Calculated properties

an adatom of Sb on free-standing monolayer h-BN; HSE (remark: lacks dispersion, which matters here; not checked against measurements); formation energy in the neutral charge state (μ_Sb from bulk Sb): 2.48 eV
freestanding 1T-ZrS$_{2}$ monolayer with one Al adatom; r2SCAN+rVV10 (remark: depends on the cell's size; not checked against measurements); formation energy of the neutral defect relative to bulk fcc Al: 1.03 eV
tungsten atom replacing sulfur in a free-standing 2H-MoS$_{2}$ monolayer; r2SCAN+rVV10 (remark: a lower bound, as the guest's own compounds aren't counted; not checked against measurements); neutral dopant formation energy in Mo-rich conditions with bcc W as the dopant reference: 5.23 eV; neutral dopant formation energy in S-rich conditions with bcc W as the dopant reference: 6.62 eV
O_Se defect in freestanding single-layer 2H-WSe$_{2}$ at +2% biaxial strain; r2SCAN+rVV10 (remark: a lower bound, as the guest's own compounds aren't counted; not checked against measurements); E^f(q = 0) at the W-rich limit, O chemical potential set by gaseous O$_{2}$: -2.22 eV; E^f(q = 0) at the Se-rich limit, O chemical potential set by gaseous O$_{2}$: -1.43 eV